Computed values

bare Co(0001), Si atom (in BrSi; bonded to Br, and to 4 Co of the surface) of reacted SiBr4 (split into BrSi (on Co) and 3 × Br (on Co)), coverage 1.19 per nm² by r²SCAN+rVV10 (remark: other products may be lower) -> d_Si-Br 2.20 Å, distance from Si to the nearest surface Co atom 2.17 Å, longest Si–Co(surf) bond length 2.63 Å, vertical offset Δz from the highest non-H atom of the pre-adsorption surface 1.7 Å